Calculated properties

Q: What does PET-OMat-S+D3(BJ) (machine-learned potential) give for TiGeO4 in I41/amd?
A: The polycrystalline shear modulus in the Voigt-Reuss-Hill approximation is 70.17 GPa, the Hill Young's modulus EH is 189.3 GPa, the c11 is 325.1 GPa, the c12 is 135.6 GPa, the c13 is 151.0 GPa and the c33 is 360.1 GPa.